Calculated properties

At the BLYP level, substitutional indium on the tantalum site in γ-Ba4Ta2O9 in P63/m, #176 (site fraction 1/4) shows a total magnetic moment per cell of 2 Bohr magnetons and a maximum site-projected spin moment of 0.460 Bohr magnetons. At the PBEsol level, substitutional carbon on the nitrogen site (site 3 of 7) in ScGa3Al3N7 in Cm, #8 (site fraction 1/21) shows a total magnetic moment per cell of 1 Bohr magnetons and a maximum site-projected spin moment of 0.379 Bohr magnetons. According to B1WC, substitutional germanium on the arsenic site (site 1 of 2) in Ba8AgAs5 in I-4, #82 (doped with 10% germanium) has a total magnetic moment per cell of 1 Bohr magnetons. At the PBEsol level, substitutional molybdenum on the chromium site in CrPO5 in Cc, #9 (site fraction 1/4) shows a total magnetic moment per cell of 4 Bohr magnetons and a maximum site-projected spin moment of 1.313 Bohr magnetons. According to r2SCAN, substitutional zinc on the chromium site in CrSbSe3 in Pnma, #62 (site fraction 1/8) has a total magnetic moment per cell of 20 Bohr magnetons and a maximum site-projected spin moment of 3.052 Bohr magnetons. At the AM05 level, a neutral yttrium vacancy defect (site 2 of 2) in Y2ScInN4 in C2/m, #12 (simulation box of 32 atoms) (remark: doubtful: the moment doesn't fit the electron count, so bands are partly filled on this k-mesh) shows a total magnetic moment per cell of 2.59 Bohr magnetons and a maximum site-projected spin moment of 0.303 Bohr magnetons. At the r2SCAN level, substitutional nickel on the antimony site (next to 3 Se and 3 Te) in Sb2Se2Te in R3m, #160 (site fraction 1/14) (remark: doubtful: the moment doesn't fit the electron count, so bands are partly filled on this k-mesh) shows a total magnetic moment per cell of 1.25 Bohr magnetons and a maximum site-projected spin moment of 1.204 Bohr magnetons. According to r²SCAN+rVV10, substitutional nickel on the silicon site in FeSi-type RuSi in P213, #198 (site fraction 1/16) (remark: doubtful: the moment doesn't fit the electron count, so bands are partly filled on this k-mesh) has a total magnetic moment per cell of 1.038 Bohr magnetons and a maximum site-projected spin moment of 0.644 Bohr magnetons.